DFT results

ωB97X-D3(BJ) run on gas-phase formation of Ti(NH2)2Br2 and HBr from Ti(NH2)Br3 and NH3 by protonolysis finished: activation entropy at 298 K and 1 bar (from separated reactants, singlet path) = -161.3 J/(mol K), zero-point contribution to the activation enthalpy (from separated reactants, singlet path) = -7.3 kJ/mol
ωB97X-D3(BJ) run on the gas-phase ligand exchange ZnH(C2H5) + SiH4 → ZnH2 + SiH3CH2CH3 finished: activation entropy at 298 K and 1 bar (from separated reactants, singlet path) = -144.3 J/(mol K), zero-point contribution to the activation enthalpy (from separated reactants, singlet path) = 5.5 kJ/mol